Formula	Symmetry	System	Method	Remark	Result
gaseous Ru(NMe2)2⁺	-	cation of: bis(dimethylamido)ruthenium	ωB97M-V//ωB97X-D3(BJ)	-	ground-state spin multiplicity 2
gas-phase dissociation tBuF → CH3CF(CH2)CH3 + H	-	parent molecule: tert-butyl fluoride	r²SCAN-D4//ωB97X-D3(BJ)	not checked against measurements	bond dissociation energy at 0 K 4.16 eV
non-crystalline In–Ga–Zn oxide with [In]:[Ga]:[Zn] = 5:1:6	-	O atom (bonded to 1 In and 3 Zn; 3.38 Å from the defect) at an O vacancy (charge 0; the missing O was bonded to 1 In, 1 Ga and 2 Zn; nearest metals Ga at 1.7 Å, In at 1.8 Å, Zn at 1.9 Å, Zn at 2.8 Å and Zn at 2.9 Å)	DFT (r2SCAN)	such values missed their lab check; a learned potential made the glass	quadrupole coupling C_Q of ¹⁷O 2.65 MHz; field-gradient asymmetry η 0.69
gaseous La(iBu)3	-	-	PBE0-D3(BJ)	-	La-C distance (centre to ligand) 2.474 Å; intrinsic atomic orbital charge on the central La 1.01 e; Bader charge on the central La 1.81 e
non-crystalline In–Ga–Zn oxide with [In]:[Ga]:[Zn] = 3:1:2	-	In atom (bonded to 6 O; 3.88 Å from the defect) at an O vacancy (charge +2; the missing O was bonded to 2 In, 1 Ga and 1 Zn; nearest metals In at 2.1 Å, In at 2.3 Å, Ga at 2.4 Å, Zn at 2.9 Å and Ga at 3.3 Å)	DFT (r2SCAN)	not checked against measurements; a learned potential made the glass; includes a lasting rearrangement of the glass; without the cell's charged background, about 0.2 eV higher per unit of positive charge; with the core hole its sign may differ	initial-state In 1s binding-energy shift (relative to its element's mean in the defect-free film) 0.06 eV; initial-state In 1s binding-energy shift (relative to the same atom without the defect) 0.06 eV
bare Ru(0001)	-	bis(ethylcyclopentadienyl)ruthenium adsorbed on a full inhibitor layer of benzaldehyde (bound by benzaldehyde → C7H5O* + ½ H2; 2.5 per nm²), 1.57 nm² cell, gas at 10 Pa	transition-state theory on optB88-vdW//r²SCAN+rVV10	not checked against measurements; with estimated vibrations	log10 of the equilibrium fractional coverage by the intact molecule, ignoring reactions (250 °C) -3.6
alpha-cristobalite SiO₂ (101) surface carrying 4.9 × 10¹⁴ single silanols/cm²	-	band of the Si-H stretch of SiH2 bonded to two O (2 modes per cell) at the reacting site after the step O-SiH2I* + H2O → O-SiH2(OH)* + HI (earlier: SiH2I2 binds at O-H and loses I as HI), 1.6 nm² cell	r²SCAN+rVV10	the product may have lower forms	mean length of the stretching bonds 1.475 Å; Cartesian force constant between the bond's two atoms (along the bond) 17.2 eV/Å²
Cu5/Ti(0001)	-	lowest form found, unreacted with the surface	DFT-PBEsol	the same calculation in r2SCAN+rVV10 missed its lab check; a larger cell may hold a lower, longer shape; the program warned about an electronic state; the slab's magnetism may be an artefact	binding energy per atom against isolated adatoms (positive if bound) 0.21 eV; energy to detach one atom as an isolated adatom 0.23 eV; energy per atom relative to the bulk metal -0.01 eV; binding energy per atom against free atoms (positive if bound) 4.09 eV; energy to split into adsorbed clusters of 3 and 2 atoms 0.31 eV
Ti at the Σ5 (210)[001] symmetric tilt grain boundary in bcc Mo	-	one solute atom per 0.89 nm²	DFT (r2SCAN)	this method missed its lab check	segregation energy from a substitutional site in bulk Mo (negative if bound) (most stable site) 0.04 eV
OH_ads → H_ads + O_ads on the (111) surface of rhodium	-	-	harmonic transition-state theory on RPBE//rev-vdW-DF2	-	log10 of the forward rate constant in s⁻¹ (200 °C) 4.6; log10 of the forward rate constant in s⁻¹ (300 °C) 6.1; log10 of the forward rate constant in s⁻¹ (400 °C) 7.1; log10 of the backward rate constant in s⁻¹ (300 °C, per site at unit coverages) 3.1
gas-phase dissociative ionization e⁻ + Ta(NEt)F3 → TaF3⁺ + NEt + 2 e⁻	-	-	ωB97M-V//ωB97X-D3(BJ)	not checked against measurements	thermochemical threshold energy at 0 K 13.91 eV
one Pt atom on defect-free freestanding single-layer 1T-SnS₂	-	-	HSE06+rVV10 on r²SCAN+rVV10 geometries	not checked against measurements	barrier to pass through the sheet from where it lands 2.23 eV
clean C54-TiSi₂(001)	-	surface Ti atom (bonded to H and 8 Si, and to C of the adsorbate; level with the adsorbate-free surface's top heavy atom) beside reacted Ta(NMe2)5 (split into C8H24N4Ta (on Si and Ti) and C2H6N (on Ti)), coverage 0.64 per nm²	r²SCAN ΔSCF on r²SCAN+rVV10 geometries	its lab check passed, but had no case like this; the thin slab distorts; the surface is metastable, as it has a lower form; its calibration, in a metal, may not carry over; other products may be lower	core-level Ti 2p3/2 binding energy (from the Fermi level, calibrated to one measured line) 453.76 eV
non-crystalline InGaZnO₄	-	Zn atom (bonded to 4 O; 2.78 Å from the defect) at an O vacancy holding one H (charge +1; as H on metal; the missing O was bonded to 1 Ga and 2 Zn; nearest metals Zn at 1.9 Å, Zn at 2.1 Å, Ga at 2.1 Å, Zn at 2.8 Å and In at 3.3 Å)	LAK on r²SCAN geometries	such values missed their lab check; a learned potential made the glass; includes a lasting rearrangement of the glass	quadrupole coupling C_Q of ⁶⁷Zn 8.5 MHz
free-standing (010) slab of monoclinic (P21/c) Hf₀.₅Zr₀.₅O₂ with 6 cation layers	-	Hf and Zr in alternate planes, in-plane lattice relaxed, with areas as cut, bare	r²SCAN+rVV10	not checked against measurements	spacing between cation layers 1 and 2 (counted from the face with the higher vacuum level) 2.422 Å; spacing between cation layers 2 and 3 (counted from the face with the higher vacuum level) 2.676 Å; spacing between cation layers 3 and 4 (counted from the face with the higher vacuum level) 2.607 Å; spacing between cation layers 4 and 5 (counted from the face with the higher vacuum level) 2.672 Å; spacing between cation layers 5 and 6 (counted from the face with the higher vacuum level) 2.424 Å
substitutional H at the O site in orthorhombic Hf₀.₅Zr₀.₅O₂ between TiN(111) electrodes with an excess of 5.6 O per nm²	-	8.0 Å from the electrode's outer plane at interface 1, in the orthorhombic Hf0.5Zr0.5O2, at a site bonded to 2 Hf + 1 Zr, 6.3×10¹³ per cm²	LAK	one site in one model; the defect moves or rebonds away from this site; includes another atom's leaving its site; not checked against measurements	formation energy at the electrode's Fermi level (against H2 molecules and O2 molecules) 5.16 eV
interstitial H near the a-ZrO₂/a-SiO₂ interface	-	4.6 Å into the amorphous ZrO2 from interface 1, bonded to 1 O at charge +1, bonded to 3 Zr at charge -1	hybrid DFT (HSE06)	one site in one model; the H stays a proton, with its electrons on the stack's own atoms; this method missed its lab check	isotropic Zr-91 hyperfine coupling of the atom with the most spin (charge state 0) 49.1 MHz
hexagonal SrAu₅	P6/mmm, No. 191	-	r²SCAN + Boltzmann transport	this method missed its lab check	phonon-limited resistivity at 295 K (along a) 23.2 μΩ cm; phonon-limited resistivity at 295 K (along c) 8.35 μΩ cm; phonon-limited resistivity at 295 K (averaged over directions) 14.6 μΩ cm
gas-phase reaction Ge(iBu)Cl3 → GeHCl3 + Me2C=CH2	-	-	ωB97M-V//PBE0-D3(BJ)	not checked against measurements	reaction enthalpy at 298 K 123.4 kJ/mol; Gibbs energy of reaction at 298 K and 1 bar 75 kJ/mol; Gibbs energy of reaction at 500 K and 1 bar 39 kJ/mol; Gibbs energy of reaction at 700 K and 1 bar 3 kJ/mol
the gas-phase dissociative ionization e⁻ + InMe(OH) → In(OH)⁺ + CH3 + 2 e⁻	-	-	r²SCAN-D4//ωB97X-D3(BJ)	not checked against measurements	thermochemical threshold energy at 0 K 9.59 eV
diamond cubic Si	-	(Se_{Si} + v_{Si}) complex, net spin 2 μB at charge 0 and 1 μB at charge -1	DFT (r2SCAN)	the spin is unsure; one charge would lose its carrier to a band; such values missed their lab check	relaxation energy (charge 0, from the geometry of charge -1) 0.16 eV; Huang Rhys factor (charge 0, from the geometry of charge -1) 9.1; effective phonon energy (charge 0, along the 0/-1 configuration coordinate) 18 meV; effective phonon energy (charge -1, along the 0/-1 configuration coordinate) 17 meV; emission width at 0 K (hole capture at charge -1) 0.13 eV
non-crystalline Ga₂O₃	-	O atom (bonded to 3 Ga at 1.80 to 1.96 Å), defect-free, quenched sample 2	HSE06 on r²SCAN geometries	such values missed their lab check; a learned potential made the glass	quadrupole coupling C_Q of ¹⁷O 5.22 MHz
O vacancy near the interface of SiO₂ on Si₀.₇₅Ge₀.₂₅(001) at the in-plane lattice constant of Si	-	0.2 Å into the Si0.75Ge0.25 from interface 2, at a site bonded to 2 Si	hybrid DFT (HSE06)	one site in one model; one charge is only metastable; a charge may be bound only by the small cell; this method missed its lab check	vertical level above valence band of Si0.75Ge0.25 (charge +1 to 0) -0.22 eV; relaxation energy after the vertical transition (charge +1 to 0) 0.79 eV; mass-weighted displacement ΔQ between the charge states (+1/0) 4.4 amu^½ Å
gas-phase dissociation Ru(CO)4(NCMe)⁺ → Ru(CO)4⁺ + MeCN	-	NCMe: acetonitrile	ωB97M-V//ωB97X-D3(BJ)	not checked against measurements; far from the other functionals	dissociation energy at 0 K 1.56 eV